Calculated properties

crystal  symmetry  case  functional  calculated band-gap energy [eV]
tetragonal AlNbO4  I-4m2  +2% biaxial strain in the (001) plane  SCAN  2.2
orthorhombic Al3AsSb2  Imm2  -  HSE06 hybrid DFT  1.7